Calculated properties

[r²SCAN+D3(BJ)] Kr in P63/mmc, at 8 GPa: enthalpy relative to the fcc phase = -0.090 meV per atom
[rVV10] Xe in P63/mmc, at 4 GPa: enthalpy relative to the fcc phase = -0.27 meV per atom